First-principles data

NiFeSr₂O₆ (Fm-3m, #225), neutral oxygen vacancy, 40-atom host supercell / DFT (PBEsol) / maximum local spin moment 2.521 Bohr magnetons
YZr5N6 (C2/m), (010) surface, 14.6 Å film / DFT (PBEsol) / N(E) within ~0.2 eV of E_F 0.311 states/eV per atom